Calculated properties

Compound, System, Functional, Remark, "net GPC (Ru, 200 °C) [atoms/nm²]"
"thermal ALD of Ru on Ru(0001) from Ru(cod)(CO)3, then O2, then H2", "doses: 10 Pa for 2 s then 100 Pa for 10 s then 100 Pa for 10 s, with 5 s purges, cod: 1,5-cyclooctadiene", a mean-field microkinetic model on r2SCAN+rVV10//rev-vdW-DF2 (worse than guessing on published processes), "this model missed its lab check; the model has no sink for the precursor's carbon, so any that stays limits growth; no growth of Ru; that may be false, as this functional puts deposition too far uphill", 0.00